Formula; Symmetry; Case; Functional; Remark; Result
AuRhTi2; P4/mmm, No. 123; 197Au Mössbauer spectroscopy; DFT-r2SCAN; -; "electric quadrupole splitting at the gold nucleus -0.27 mm/s; principal component of the electric field gradient at the gold site -2.55 ×10²¹ V/m²; (V_xx − V_yy)/V_zz at the Au site 0.00"
Pd5IrZr6; Immm, No. 71; 193Ir Mössbauer spectroscopy; DFT-r2SCAN; -; "electric quadrupole splitting at the iridium nucleus 0.52 mm/s; principal component of the electric field gradient at the iridium site 3.35 ×10²¹ V/m²; (V_xx − V_yy)/V_zz at the Ir site 0.31"
FeVSe3; P21; -; r²SCAN+rVV10; -; "electron effective mass parallel to the layers 6.0 m_e; conduction-band density-of-states effective mass 13 m_e; 300 K effective density of conduction-band states N_C 1.2e+21 cm⁻³; E(next same-spin CB) − E(lowest CB) 0.00 eV; effective mass of a hole (m*_h) 4.2 m_e; in-plane hole effective mass m*_h,∥ 3.2 m_e"
BiRb3F7; Cm, No. 8; -; r²SCAN shifted to the HSE06 gap; -; "computed energy difference ΔE (absorption onset minus band gap) 0.09 eV; E_onset (direct absorption, α = 10/μm) 1.50 eV; 589 nm absorption coefficient due to k-conserving transitions 0.00 per μm; limiting efficiency of a 0.5-micrometre-thick solar cell based on the direct absorption spectrum 4.5 %"
Ba3W2O9; R-3m; Ba vacancy, site 6c at 0 0 0.21; r²SCAN with HSE06 band edges; By its imaginary polar vibration the perfect crystal would distort at 0 K, and these numbers are for the undistorted form; "N_unpaired (q = +1) 1; N_unpaired (q = 0) 0.00"
F-43m AlSb(110) on P3121 GeO2(10-11); -; -; r²SCAN+rVV10; -; "work of separation 1.05 J/m²; interface dipole potential -0.32 eV"
RhMn2Se4; Cm, No. 8; -; DFT-r2SCAN; -; "root mean square displacement (RMSD) of Se along the crystallographic a axis at 298 K 0.102 angstrom; √⟨u_b²⟩ of Se at 298 K 0.093 angstrom; 298 K rms displacement ⟨u_c²⟩^(1/2) of selenium atoms 0.091 angstrom"
Sn3Pt2Y3; Cmcm, No. 63; -; DFT-r2SCAN; -; "principal component of the electric field gradient at the platinum site 12.6 ×10²¹ V/m²; (V_xx − V_yy)/V_zz at the Pt site 0.60"
BaLa2IrO8; P2/m, No. 10; 193Ir Mössbauer spectroscopy; DFT-r2SCAN; -; "electric quadrupole splitting at the iridium nucleus 0.94 mm/s; principal component of the electric field gradient at the iridium site 6.07 ×10²¹ V/m²; (V_xx − V_yy)/V_zz at the Ir site 0.10"
pyrite FeS2; Pa-3, No. 205; using the r²SCAN-relaxed structure; r²SCAN with independent particles and G0W0's gap, where absorption reaches 1 per μm; -; computed optical band gap energy 1.81 eV
Mn8N; I4/mmm, No. 139; -; r²SCAN + SOC; -; "magnetic anisotropy constant K -0.11 MJ/m³; E_MAE -0.011 meV per magnetic atom"
zinc-blende GaAs; F-43m, No. 216; substitutional H impurity at the As site (H_As); DFT-HSE06; further charges may be stable; "trap level E_t − E_v (2+/0) 0.54 eV; trap depth E_c − E_t (2+/0) 0.81 eV; trap level E_t − E_v (0/2-) 1.08 eV; trap depth E_c − E_t (0/2-) 0.27 eV"
GeVO4; I-4, No. 82; 600 K; r²SCAN+U; -; "phonon frequency at 50% of cumulative κ_lat (grain size 100 nm) 71 cm-1; phonon frequency at 90% of cumulative κ_lat (grain size 100 nm) 236 cm-1"
IrF3(10-11) (R-3c) grown on Bi2MgO6(100) (P42/mnm); -; -; r²SCAN+rVV10; -; interface dipole potential 2.05 eV
ZnBaO2; P3121, No. 152; substitutional La impurity at the Ba site (La_Ba), under the most favorable growth conditions for the defect; r²SCAN with HSE06 band edges; further charges may be stable; formation energy for E_F in the middle of the band gap -0.18 eV
monoclinic NiP2; -; hole transport; HSE06 + SOC; -; peak τ-scaled power factor σS²/τ at 300 K under the constraint abs(S) ≥ 100 μV K⁻¹ 9.4 ×10¹⁰ W/(m K² s)
NbCs2At2Br4; I4/mmm, No. 139; -; r²SCAN+rVV10; One compound that might be among its lowest competing phases, Nb12At21Br (structure by analogy, space group Pcc2, with 68 atoms in its primitive cell), went uncalculated, so the energy above the hull may be too low; convex hull distance ΔE_hull 11 meV/atom
PbAg2GeS4; Ama2, No. 40; -; r²SCAN + SOC; The undoped crystal's own electrons and holes change the coefficient by 10 μV/K or more up to 10¹⁸ per cm³ at 900 K, and the second set's often at heavier doping and lower temperature too. Those values hang on the gap, and on giving electrons and holes the same relaxation time. r2SCAN usually makes a gap too narrow; undoped Seebeck coefficient at 600 K 2 uV/K
Sr2MgGe2O7; P-421m; Sb on Ge's site, in the growth that favours it most; r²SCAN with HSE06 band edges; -; "E_form at the VBM (q = +1) -1.67 eV; E_form at the VBM (q = 0) 1.82 eV; E_form at the VBM (q = -1) 5.77 eV"
MoTaRa2O6; Fm-3m, No. 225; -; r²SCAN + SOC; -; "magnetic anisotropy constant K 0.13 MJ/m³; E_MAE 0.11 meV per magnetic atom"
Tb2Ti2O5S2; I4/mmm; F on S's site, in the growth that favours it most; r²SCAN with HSE06 band edges; further charges may be stable; E_form at the VBM (q = 0) 0.61 eV
IrSbXeF12; Cc, No. 9; 193Ir Mössbauer spectroscopy; r²SCAN+rVV10; -; "electric quadrupole splitting at the iridium nucleus 3.22 mm/s; principal component of the electric field gradient at the iridium site 19.5 ×10²¹ V/m²; (V_xx − V_yy)/V_zz at the Ir site 0.67"
CuBaF6; R-3m, No. 166; -; DFT-HSE06; -; max abs(m) in Cu atomic spheres 0.64 μ_B
PdHg2Rb2Cl8; C2/m, No. 12; -; r²SCAN+rVV10; -; "magnitude of the Hg quadrupole coupling constant 463 MHz; highest zero-field quadrupole resonance frequency of the Hg nuclei 236 MHz"
Ca on CdZnTe2(001); -; -; DFT-r2SCAN; -; interfacial energy γ -3.21 J/m²
Pt2Pd2Rh; C2/m, No. 12; -; DFT-r2SCAN; -; "principal component of the electric field gradient at the platinum site -1.32 ×10²¹ V/m²; (V_xx − V_yy)/V_zz at the Pt site 0.02"
TaRuSb(110) (F-43m)/BiAlO3(11-20) (R3c); -; -; r²SCAN+rVV10 with HSE06 band edges; -; conduction-band edge of the film above that of the substrate -0.08 eV
Fe6O7F5; C2, No. 5; -; r²SCAN + SOC; -; "magnetic anisotropy constant K 0.16 MJ/m³; E_MAE 0.032 meV per magnetic atom"
Al7Au2Y3; R-3m, No. 166; -; DFT-r2SCAN; -; "principal component of the electric field gradient at the gold site -13.2 ×10²¹ V/m²; (V_xx − V_yy)/V_zz at the Au site 0.00; magnitude of the Au quadrupole coupling constant 175 MHz; highest zero-field quadrupole resonance frequency of the Au nuclei 87.6 MHz"
a-Ge33.33O66.67; -; substitutional C impurity at the O site (C_O), mean value for the sites sampled; DFT-HSE06; "this method missed its lab check; a learned potential made the glass"; "vertical charge transition level above the VBM, charge +1 to +2 1.10 eV; E_c − E_vert(+1→+2) 4.13 eV; vertical charge transition level above the VBM, charge -1 to 0 1.77 eV; E_c − E_vert(-1→0) 3.48 eV; vertical charge transition level above the VBM, charge -2 to -1 3.18 eV; E_c − E_vert(-2→-1) 2.09 eV"
InSbS; C2/m; Br on S's site; DD-RSH-CAM; further charges may be stable; trap depth E_c − E_t (+/-) 0.28 eV
half-Heusler PdScSb; -; substitutional N impurity at the Sb site (N_Sb); DFT-HSE06; further charges may be stable; "trap level E_t − E_v (-/2-) 0.24 eV; trap depth E_c − E_t (-/2-) 0.23 eV"